Calculated properties

1. a free-standing (101) film of 8 cation layers cut from polar orthorhombic (Pca21) ZrO2, polar axis c, with 3 × (O replaced by NH) on each face per 37 Å² cell: r2SCAN on r2SCAN+rVV10 geometries (remark: not checked against measurements; includes the effect of the field from its faces' net charge; it may have no barrier to the lower form; only metastable) excess energy normalised to surface area, averaged over both sides, taking the crystal and free NH3 and H2O at 0 K as zero 3.172 J/m², ΔE vs. bulk m-phase (P21/c) and free NH3 and H2O at 0 K 967.6 meV per cation
2. TaAl3 [I4/mmm], (101) surface, D022 structure, 17.5 Å slab, relaxed in the 1×1 cell, cut between atomic planes 0.87 Å apart, with Al outermost on both sides: r²SCAN (remark: r2SCAN probably overstates the clean faces' magnetism) electron work function (the lower of its 2 distinct values) 3.84 eV, electron work function (the higher of its 2 distinct values) 4.52 eV
3. wurtzite aluminum nitride, technetium replacing aluminum (Tc_Al), spin state with total moment 4 μB for defect charge 0 and 5 μB for defect charge -1, metastable form of the defect at charge 0: HSE (remark: such barriers missed their lab check, and real ones can be far lower) classical electron-capture energy barrier from the crossing of the configuration-coordinate curves, initial charge 0 0.37 eV, Marcus-theory energy barrier to electron capture, initial charge 0 0.38 eV, activation barrier for capture of a hole at charge -1, Marcus model 1.94 eV
4. rock-salt magnesium oxide, defect pair of aluminum replacing magnesium and titanium replacing magnesium (Al_Mg–Ti_Mg), charge +1, spin 1, about C2v symmetry, nucleus: O with 1 Al at 1.96 Å and 5 Mg at 2.10 to 2.25 Å, 4.59 Å from the atom with the most spin, mean of 2 alike: DD-PBE0 on HSE06 geometries isotropic part of the ¹⁷O hyperfine tensor -0.31 MHz, electron–nuclear dipolar coupling constant T for ¹⁷O (A∥ = A_iso + 2T) -0.13 MHz, ¹⁷O C_Q -1.64 MHz, integrated spin magnetization in the atom's Voronoi volume 0.001 electrons
5. a Ga vacancy near the interface of SiO2 on the polar faces of GaN, 3.9 Å into the GaN from interface 2, the N face, (000-1), of GaN against SiO2, at a site bonded to 4 N: HSE (remark: one site in one model; a metastable level; the defect moves or rebonds away from this site; not converged with the cell's size; this method missed its lab check; includes rebonding) defect transition level above the valence band of GaN for charge +2 → +1, without lattice relaxation after the transition 2.97 eV, Franck-Condon shift in the final state of the +2 → +1 charge transition 1.50 eV, defect transition level above the valence band of GaN for charge +1 → +2, without lattice relaxation after the transition 0.05 eV, Franck-Condon shift in the final state of the +1 → +2 charge transition 1.42 eV, ΔQ between the relaxed geometries of charge states +2 and +1 15.5 amu^½ Å
6. bare Ir(111), band of the C-C stretch of CH bonded to two C and Pt (mixed with the bend of CH bonded to two C and Pt; the 3rd highest in wavenumber of 3 such; one mode per cell) at the reacting site after the step Pt(MeCp)Me3 → C9H15Pt* + H* (Pt(MeCp)Me3 dissociates at a C-H bond of the ring's methyl), 1.0 nm² cell: rev-vdW-DF2 (remark: such values missed their lab check in r2SCAN+rVV10; the product may have lower forms) ω_harm 960 cm-1
7. low-density a-InGaZnO4 (ρ = 5.24 g/cm³), O atom (neighbours Ga at 1.82 Å (which has 4 O), Ga at 1.91 Å (4 O), Ga at 1.92 Å (4 O); 1.84 Å from the defect) at an O vacancy (charge +2; the missing O was bonded to 1 In and 2 Ga; nearest metals Ga at 1.9 Å, Ga at 2.2 Å, In at 2.7 Å, Ga at 3.2 Å and Zn at 3.5 Å): LAK with a full core hole on r2SCAN geometries (remark: such values missed their lab check; a learned potential made the glass) O K-edge XANES onset shift (same atom, with defect minus without) -0.46 eV, defect-induced shift of the same atom's O K-edge absorption centroid 0.24 eV
8. near-surface O migration away from the bulk at stepped Ru(10-15), 5 O* per cell, areal density 4.9 nm⁻², weakest-binding O emerging from its minimum-energy site ≤ 2.15 Å deep to its minimum-energy surface site, other O* staying adsorbed: r2SCAN+rVV10 + harmonic transition-state theory on rescaled rev-vdW-DF2 geometries and vibrations (remark: not checked against measurements) log₁₀(k/s⁻¹) at 200 °C 12.1, log₁₀(k/s⁻¹) at 300 °C 12.2, log₁₀(k/s⁻¹) at 400 °C 12.3
9. amorphous In-Ga oxide (In:Ga = 1:5), O atom (bonded to 1 In and 2 Ga; 3.60 Å from the defect) at interstitial H (charge -1; as H on metal; nearest metals In at 1.7 Å, Ga at 2.3 Å, Ga at 2.7 Å, Ga at 2.9 Å and Ga at 3.0 Å): HSE06 on r2SCAN geometries (remark: such values missed their lab check; a learned potential made the glass; usually not the lowest form at this charge; includes a lasting rearrangement of the glass) ¹⁷O QCC (C_Q) 5.07 MHz
10. the reaction NbCl5* → NbCl4* + Cl* on Si-terminated NbSi2(10-12) precovered with 16.9 Nb per nm², 1.53 nm² cell: harmonic transition-state theory on r2SCAN+rVV10//rev-vdW-DF2 (remark: the same calculation in rev-vdW-DF2 missed its lab check on clean surfaces' barriers; the surface itself rearranges; counts from the reactant's rearranged layer; the top may be too high, as its layer is in a higher form than the reactant's; the layer is metastable; only an estimate, as no saddle converged; may be too fast, as any rise to the separated fragments isn't counted) log10 of the reaction probability per incident gas molecule at 300 °C 0.0
11. NH on NH-precovered Mo(321) (precoverage 14.4 nm⁻²), periodic surface cell of 1.11 square nanometres: rev-vdW-DF2 (remark: this method missed its lab check on clean surfaces; the search may have missed a lower arrangement of the layer) formation energy referenced to gas-phase NH3 and H2 -0.44 eV, adsorption energy relative to that on the clean surface (positive = destabilized) 0.92 eV
12. amorphous In-Ga-Zn oxide (In:Ga:Zn = 3:1:1), O atom (bonded to 1 In and 2 Ga; 3.76 Å from the defect) at an O vacancy (charge +2; the missing O was bonded to 4 In; nearest metals In at 2.2 Å, In at 2.5 Å, In at 2.6 Å, In at 2.7 Å and In at 3.1 Å): HSE06 on r2SCAN geometries (remark: such values missed their lab check; a learned potential made the glass) ¹⁷O QCC (C_Q) 5.27 MHz
13. β-Si3N4(0001) with 6.0 NH2 and 6.0 NH per nm², etch step (*N)2(*NH)Si(CF3) + HF(g) + H2O(g) → (*N)2SiF(CF3) + *NH2 + H2O(g) (HF breaking the Si-N back bond (to *NH), with H2O as the proton's relay), 1.50 nm² cell: rev-vdW-DF2//r2SCAN+rVV10 (remark: r2SCAN+rVV10 missed its lab check on barriers; a lower path may exist; a proton is already shared or passed in the adsorbed state; the path runs on past a lower adduct) activation barrier relative to the adsorbed reactants 2.30 eV, maximum energy increase from any state to any later state along the reaction path, counting desorption 2.63 eV
14. near-interface V_O, amorphous Al2O3 on 1L MoS2, 5.3 Å from interface 2 in a-Al2O3, coordinated by 3 Al: HISS (remark: one site in one model; shallow levels aren't counted; a nearby site is lower; a lower state of another sort isn't counted; a lower structure may be missing) charge state of lowest formation energy for E_F from E_v to E_c of monolayer MoS2 2 e
15. nitrogen vacancy with an added hydrogen atom near the interface of Si3N4 deposited on the polar faces of GaN, a-Si3N4/GaN(0001) Ga-face, interface 1, 5.1 Å into the a-Si3N4: TASK (remark: one site in one model; shallow levels aren't counted; the passivant doesn't stay bonded at the defect; includes a wider rearrangement of the stack; its rebonding leaves an atom further out short of a bond; its depth differs with its charge) charge state with minimum formation energy at the GaN VBM 2 e, stable charge state at the CBM of GaN 0.00 e
16. aqueous H2O2 oxidation, with HCl participating, of the Ge–Si bond in a cluster mimicking SiGe (Ge(OH)3-SiH3), stepwise oxidation mechanism, with 3 additional explicit waters, etchant as a preformed complex at 1 M: r2SCAN-D4/SMD//B3LYP-D4 (remark: this method missed its lab check; ωB97M-V's barriers for Ge and SiGe are far above those from measured etch rates) effective activation Gibbs energy at 25 °C (maximum rise above the lowest preceding minimum, reactants and off-path minima included) 60.7 kJ mol⁻¹, log₁₀(k_TST/s⁻¹) per bond (25 °C, [preassociated etchant] = 1 M) 2.2